First-principles data

the reaction Ru(chd)(CO)2* → Ru(CO)2* + chd* on Ru(10-15), chd: 1,3-cyclohexadiene; RPBE//rev-vdW-DF2 (remark: the barrier may be far too high, as the path may not begin at the reactant's lowest pose); energy barrier for the surface reaction from the adsorbed initial state 0.70 eV
the gas-phase dissociative ionization e⁻ + HfI2 → HfI⁺ + I + 2 e⁻; ωB97M-V//ωB97X-D3(BJ) (remark: not checked against measurements; includes a large, rough spin-orbit shift; spin-contaminated); 0 K thermochemical threshold energy 10.57 eV
bilayer of WSSe (Se-W-S from the bottom) on MoSSe (S-Mo-Se from the bottom) midway between AbA BaB and AbA CbC stacking, atomic planes listed from the bottom, A/B/C for anions, layers strained to share one in-plane unit cell; r2SCAN+rVV10 (remark: not checked against measurements); ΔE_tot w.r.t. AbA BaB stacking 23.60 meV per unit cell; interlayer spacing d (between the facing atomic planes) 3.443 Å; dipole potential step (upper vacuum relative to lower vacuum) 51.6 mV
In-Ga-Zn oxide (amorphous, 5:1:3 metal atomic ratio), O atom (bonded to 2 In and 1 Zn; to 2 In and 2 Zn without the defect; 2.40 Å from the defect) at an O vacancy (charge +2; the missing O was bonded to 3 In and 1 Zn; nearest metals In at 2.3 Å, In at 2.3 Å, Zn at 2.6 Å, In at 2.6 Å and In at 3.7 Å); LAK on r2SCAN geometries (remark: such values missed their lab check; a learned potential made the glass); ¹⁷O QCC (C_Q) 3.92 MHz
the bcc Mo(110) / Zr-terminated CrB-type ZrSi(010) junction, listed from the bottom up, matched at 12:6 surface cells, strained by up to 1.7%, close-packed rows parallel; r2SCAN meta-GGA (remark: an idealized interface); net Bader charge of the lower Mo normalized to interface area -1.1 e/nm²; net Bader charge per area of the upper ZrSi 1.1 e/nm²
amorphous MgSiO3, over 5 cells of 110 atoms; r2SCAN+rVV10 (remark: a learned potential made the glass); computed median Γ–Γ gap including band-tail levels 4.24 eV
low-density amorphous structure of InGaZnO4 at 5.24 grams per cubic centimetre, O atom (bonded to 1 Ga and 3 Zn; 3.07 Å from the defect) at an O vacancy holding one H (charge +1; as H on metal; the missing O was bonded to 1 Ga and 2 Zn; nearest metals Ga at 1.6 Å, Zn at 2.0 Å, Zn at 2.1 Å, Zn at 3.4 Å and Ga at 3.6 Å); LAK on r2SCAN geometries (remark: such values missed their lab check; a learned potential made the glass); ¹⁷O QCC (C_Q) -1.56 MHz
model native oxide of Cu: Cu2O(100), bridging OH coverage 5.6 per nm², reaction Mo(MeCp)(CO)2(NO) → Mo(CO)2(NO)* + MeCp* (Mo(MeCp)(CO)2(NO) = dicarbonyl(methylcyclopentadienyl)(nitrosyl)molybdenum), 1.43 nm² slab cell, gas phase at 10 Pa; transition-state theory on rev-vdW-DF2//r2SCAN+rVV10 (remark: this method missed its lab check on sticking probabilities; the product can fall back, so it assumes a further step that takes 1 s; with estimated vibrations); log10(net TOF / s⁻¹) at 150 °C, without competing reactions -25.9; log10(net TOF / s⁻¹) at 250 °C, without competing reactions -23.8; log10(net TOF / s⁻¹) at 350 °C, without competing reactions -22.3; log10(net TOF / s⁻¹) at 450 °C, without competing reactions -21.3
AlN in the NaCl (B1) structure containing 12.5% calcium and 12.5% hafnium on the metal sites, zero stress, one Al36Ca6Hf6N48 special quasirandom structure (SQS); DFT (PBEsol) (remark: the same calculation in r2SCAN+rVV10 missed its lab check); energy difference from the wurtzite phase, E − E_wurtzite 155.4 meV per formula unit
zero-bias (short-circuit) FE-ZrO2(001) (Pca2_1) capacitor with two SrO-terminated SrVO3(001) contacts, 8 cation planes thick, cubic perovskite SrVO3 strained to fit the film, abrupt single-domain model, polarization counted from cubic fluorite; HSE06 band edges on the r2SCAN+rVV10 line-up (remark: this method missed its lab check; the electrode is strained by up to 6.3%; sensitive to spin); conduction-band offset from the electrode Fermi level (P away from the interface) 1.98 eV; electron barrier height for polarization directed toward the interface 2.19 eV; hole Schottky barrier height with polarization pointing away from the interface 3.56 eV; Schottky barrier for holes Φ_Bp (P toward the contact) 3.35 eV
In-Ga-Zn oxide (amorphous, 4:1:1 metal atomic ratio), O atom (bonded to 3 In; 3.25 Å from the defect) at an O vacancy holding one H (charge -1; as H on metal; the missing O was bonded to 1 In and 2 Ga; nearest metals Zn at 1.7 Å, In at 1.8 Å, In at 2.3 Å, In at 2.4 Å and Ga at 3.5 Å); HSE06 on r2SCAN geometries (remark: such values missed their lab check; a learned potential made the glass; metals trap two of the electrons, and in HSE06 such forms are almost never as stable as charge +1); ¹⁷O QCC (C_Q) 5.49 MHz
Al/Ta co-substituted Pca2₁ HfO2 (Al on 6.25% of cation sites, Ta on 6.25% of cation sites), stress-free, one Hf28Al2Ta2O64 SQS, monodomain, 1 = long axis, 3 = polarization direction with fluorite as the nonpolar reference; DFT-LDA (remark: not checked against measurements); piezoelectric tensor component e33 -1.58 C m⁻²; piezoelectric tensor component e31 -1.84 C m⁻²; piezoelectric tensor component e32 -1.53 C m⁻²; piezoelectric tensor component e15 -0.29 C m⁻²; piezoelectric tensor component e24 0.74 C m⁻²
BPSG with an atomic ratio B:P:Si = 3:2:14 (modeled as Si28B6P4O75), reaction P=O + NH3 → P(NH2)-OH of one molecule with one P=O bond, one typical site, bond length 1.45 Å, first shell of attacked P: O at 1.45, 1.56, 1.56, 1.58 Å, first shell of double-bonded O: 1 P; r2SCAN+rVV10 (remark: barely checked against measurements; the glass is a bond-switching model; other bonds change too; probably about 0.2 eV too low, to judge by coupled cluster on molecules; includes the molecule's move from another atom, where it may react more easily); transition-state energy above the molecule's lowest state beside the bond 1.43 eV
bare MgO(100), C atom (bonded to 3 H and C) of intact adsorbed EtOH, coverage 0.71 per nm²; PBEsol ΔSCF on r2SCAN+rVV10 geometries (remark: not checked against measurements); core-level C 1s binding-energy shift (relative to C bonded to 3 H and C in gaseous EtOH) -0.85 eV
uptake of H⁺ and Cl⁻ ions by the [VO2(OH)2]⁻ anion in aqueous medium to form [VO2Cl(OH)]⁻ plus H2O; ωB97M-V/SMD//B3LYP-D4 with no outer waters and a literature proton hydration energy (remark: not checked against measurements, and ωB97M-V/SMD's mean absolute error on binding constants is 8.1 log units); logarithmic equilibrium constant log K at 25 °C 6.9; standard Gibbs free energy of reaction at 25 °C -39.5 kJ mol⁻¹
gaseous Mo(PMe3)2, name: bis(trimethylphosphine)molybdenum; ωB97M-V//ωB97X-D3(BJ); contribution of molybdenum 5s atomic orbitals to the molecular orbital that loses an electron on vertical ionization 54 %; contribution of molybdenum 4d atomic orbitals to the molecular orbital that loses an electron on vertical ionization 42 %; RMS radius of the vertically ionized orbital 2.1 Å
amorphous Al2O3 surface with an OH density of 7.2 nm⁻², reaction O-[C3H9Si]* + MoO2Cl2 → O-MoOCl2(O[C3H9Si])* at a full inhibitor layer of chlorotrimethylsilane (bound by SiMe3Cl + H* → SiC3H9* + HCl; 2.7 per nm²), 1.11 nm² supercell; r2SCAN+rVV10 (remark: one patch of a glass that a learned potential made; the slab has a lower form); transition-state Si-O distance of the reacting pairs, shorter of the two 1.90 Å; longer of the two reacting Si-O distances at the TS 1.95 Å; TS bond length of the reacting Mo–O pair 2.08 Å
Cl substituting for Si at the coincidence interface of C54 TiSi2(001) with Si-terminated 3C-SiC(111), one solute atom per 0.59 nm², matched at 3:7 surface cells, rotated by 10.7°, SiC strained by 1.6% and 1%, with a the shortest axis and c the longest; DFT (PBEsol) (remark: the same calculation in r2SCAN missed its lab check; an idealized interface, with no sites tried inside the SiC; includes a transfer of charge that parted faces wouldn't have); Rice-Wang embrittlement energy per solute atom, signed negative for embrittlers and positive for cohesion enhancers, solute ending up on the SiC fracture surface -1.85 eV
4H-SiC(0001) surface with each outermost Si atom capped by a single H, reaction Si-H* + RuCp2 → Si-Ru(C5H5)* + CpH (RuCp2 = bis(cyclopentadienyl)ruthenium), 0.98 nm² slab cell, gas phase at 10 Pa; transition-state theory on rev-vdW-DF2//r2SCAN+rVV10 (remark: this method missed its lab check on sticking probabilities; a higher saddle may lie on the way; on the hexagonally stacked one of this polytype's two terraces); log10(net TOF / s⁻¹) at 150 °C, without competing reactions -30.9; log10(net TOF / s⁻¹) at 250 °C, without competing reactions -24.9; log10(net TOF / s⁻¹) at 350 °C, without competing reactions -20.7; log10(net TOF / s⁻¹) at 450 °C, without competing reactions -17.7
F/NH-terminated β-Si3N4(0001) (6.0 F/nm², 6.0 NH/nm²), etch step (*N)2(*NH)SiF + HF(g) → (*N)2SiF2···*NH2 (HF adding across the Si-N back bond (to *NH)), 1.50 nm² surface cell; r2SCAN+rVV10 (remark: charges from the smooth valence density); atoms-in-molecules charge on the reacting silicon atom in the transition structure 3.15 e; atoms-in-molecules charge on the reacting nitrogen atom in the transition structure -1.89 e; atoms-in-molecules charge on the reacting fluorine atom in the transition structure -0.80 e; atoms-in-molecules charge on the reacting hydrogen atom in the transition structure 0.61 e
one He atom on free-standing pristine hexagonal bilayer SiO2; r2SCAN+rVV10 (remark: r2SCAN+rVV10 missed its lab check on the few such cases measured); relative energy of the membrane-crossing TS (free gas + sheet = 0) 0.073 eV; E_ads (physisorption, negative = bound) -0.021 eV; ΔE (in-pore well, vs. free gas) -0.047 eV; translocation barrier measured from the physisorption minimum 0.094 eV; energy needed to climb from the intrapore minimum to the highest point on the way through 0.121 eV
reaction Ta((CH3)3CNH)(NH)* → Ta((CH3)3CN)(NH)* + H* on N-terminated ε-TaN(10-11); harmonic transition-state theory on rev-vdW-DF2 (remark: this method missed its lab check on barriers); log10(k_1/s⁻¹), forward step, T = 200 °C 6.1; log10(k_1/s⁻¹), forward step, T = 300 °C 7.3; log10(k_1/s⁻¹), forward step, T = 400 °C 8.2; log10 of the site-normalized backward rate constant in s⁻¹ at unit coverages, 300 °C -0.8
Ag_Nb in a-NbN, arithmetic mean over sites; PBEsol on r2SCAN geometries (remark: not checked against measurements; a learned potential made the glass); substitution energy with bulk Ag and bulk Nb as reference states 3.58 eV
gas-phase reaction MoF3(OH)2 → MoF2(OH)2 + F; a collision-limit estimate on ωB97M-V//PBE0-D3(BJ) (remark: not checked against measurements); upper bound on log10(k∞/s⁻¹) at 200 °C -28.8; upper bound on log10(k∞/s⁻¹) at 300 °C -20.7; upper bound on log10(k∞/s⁻¹) at 400 °C -15.0
hydrogen-terminated Si(001)-2×1 surface, in-plane strain −3.0% (positive = tensile), reaction Ge (second layer) + Si (top layer) → Ge (top layer) + Si (second layer) (direct exchange between the top two layers; the two bonded atoms swap places directly, with no adatom or vacancy to help), 2.22 nm² surface cell; transition-state theory on HSE06-D3(BJ)//r2SCAN+rVV10 with a ωB97M-V cluster correction (remark: not checked against measurements); log10 k (k in s⁻¹) at 400 °C -12.4; log10 k (k in s⁻¹) at 600 °C -6.3; log10 k (k in s⁻¹) at 800 °C -2.5; log10 k (k in s⁻¹) at 1000 °C 0.2
RuSi (Pm-3m), free-standing 0.42 nm thick (111) film, 5 atomic layers, both faces Si-terminated, 300 K, current along [1-21]; RPBE on rescaled r2SCAN geometries (remark: not checked against measurements); ballistic conductance per unit width for a Fermi level shift of -0.2 eV 3.89 G₀/nm; ballistic conductance per unit width for a Fermi level shift of -0.1 eV 4.18 G₀/nm; ballistic conductance per unit width for a Fermi level shift of +0.1 eV 5.20 G₀/nm; ballistic conductance per unit width for a Fermi level shift of +0.2 eV 4.34 G₀/nm
In-Ga-Zn oxide (amorphous, 3:1:2 metal atomic ratio), O atom (neighbours Ga at 1.86 Å (which has 4 O), In at 2.11 Å (5 O), In at 2.22 Å (5 O); 3.56 Å from the defect) at an O vacancy holding one H (charge -1; as H on metal; the missing O was bonded to 4 In; nearest metals In at 1.9 Å, In at 2.0 Å, In at 2.3 Å, In at 2.3 Å and Ga at 3.5 Å); r2SCAN ΔSCF (remark: not checked against measurements; a learned potential made the glass; metals trap two of the electrons, and in HSE06 such forms are almost never as stable as charge +1; without the cell's charged background, about 0.2 eV higher per unit of positive charge); oxygen 1s core-level binding energy minus its mean value in the film without defects -0.37 eV
gas-phase dissociative electron attachment e⁻ + Bi(vinyl)2 → Bi(vinyl) + C2H3⁻; CCSD(T)//ωB97X-D3(BJ) (remark: not checked against measurements); 0 K thermochemical threshold energy 1.45 eV
Si–N scission of a water-solvated silicon nitride cluster (Si(NH2)(OH)2-NH2) by HF in combination with the H3O⁺ cation, associative route in 1 M pre-associated etchant with 3 extra explicit solvent waters; r2SCAN-D4/SMD//B3LYP-D4 (remark: this method missed its lab check; ωB97M-V's Si-N barriers are far below those from measured etch rates); Gibbs free energy barrier at 25 °C (largest rise from the reactants or any preceding minimum) 50.5 kJ mol⁻¹; log10 of the per-bond transition state theory rate in s⁻¹ at 25 °C with 1 M preformed etchant complex 3.9
borosilicate glass with four B to 15 Si (modelled as Si30B8O72), reaction B-O + HF → B-F + H-O of one molecule with one B-O bond, at one 1.36 Å bond picked as typical, with the attacked B bonded to 3 O, and the leaving O to 1 B and 1 Si at an angle of 125° to the bond, in the product; r2SCAN+rVV10 (remark: the glass is a bond-switching model; the attacked bond doesn't fully break); B–O distance for the scissile bond (attacked to departing atom) 1.64 Å; internuclear distance r between the attacked boron and the fluorine of the attacking molecule 1.38 Å; distance d(F–H) between the molecule's F and the H being transferred 2.73 Å; O(leaving)–H(transferred) distance 0.98 Å
cubic In2O3, Sc_In, In site, CN = 6 (O), d_avg = 2.19 Å, M = 1 μB (q = +1), 0 μB (q = 0); HISS (remark: the host itself traps this carrier about as well; this method missed its lab check); (+/0) defect level above the top of the valence band 0.62 eV; (+/0) defect level below the bottom of the conduction band 2.92 eV
the gas-phase reaction HfH4 + H2O → HfH3(OH) + H2; PBE0-D3(BJ) (remark: not checked against measurements; the reactants first form a complex; the barrier from the reactants' complex may be much higher); single-step enthalpy of the transition state relative to separated reactants at 298 K -60.4 kJ mol⁻¹; single-step activation entropy from isolated reactants at T = 298 K, p = 1 bar -120 J/(mol K)